Computed values

Formula & Symmetry & Method & Bulk modulus B0 [GPa] \\
\hline
Ag2 F6 Te1 & R-3, no. 148 & rVV10 & 30 \\